DFT results

- carbon segregated at the W(001)∥TiN(001) coincidence interface, one solute atom per 0.80 nm², matched at 8:9 surface cells, rotated by 45°, TiN strained by -0.2% and -0.2%: r²SCAN (remark: not checked against measurements; an idealized interface, with no sites tried inside the TiN) free surface segregation energy, bulk W interstitial site → TiN fracture surface (negative when surface-bound) 0.09 eV